Computed values

| compound | space group | functional | bandwidth of hyperbolic dispersion [eV] | average interband ε₂ between 800 and 2500 nm |
|---|---|---|---|---|
| trigonal Sr<sub>2</sub>NiCu<sub>3</sub>Si<sub>2</sub> | P3m1 | r2SCAN | 0.42 | 20 |